formula  space group  case  method  remark  WF [eV]
(110) tetragonal Ni4Fe3Mn3 surface  P4/mmm, no. 123  6.9 Å thick film  r2SCAN  doubtful  4.5
HfPtNiIn  -  (110) film, about 9 Å thick, with Sn for the outermost In  PBEsol  -  4.3
(10-10) hexagonal Al2C surface  P63/mmc, no. 194  13.5 Å thick film  r2SCAN  doubtful  3.3
AlNiCa  -  film, in (010) orientation,, ca. 8 Å thick, in the ordered crystal's own setting  PBEsol  -  3.1
Mg3SnSe4  I-42m  (100) surface, 9.2 Å film  r2SCAN+D3(BJ)  -  5.5
NbNi2  Cmcm  (100) surface, 7.8 Å film  HSEsol  -  5.5
(110) cubic Mo3V surface  Fm-3m, no. 225  8.7 Å thick film  LDA  -  4.9
monoclinic MoTaS2Te2  Pm, no. 6  atomically thin sheet, layer number N = 1  HSE03  doubtful  5.0
(101) tetragonal Ru5Zr4Y surface  P4/mmm, no. 123  9.6 Å thick film  HSE06  -  3.4
MoV6  -  film, in (100) orientation,, roughly 9 Å in thickness, a {332} face of the cubic parent, outermost vanadium substituted with niobium  r2SCAN  -  3.6
(101) tetragonal Co2NdAs2 surface  I4/mmm, no. 139  3.7 Å thick film  PBEsol  -  4.7
Mg2Y3Ag  P4/mmm  (110) surface, 7.8 Å film  BEEF-vdW  -  3.6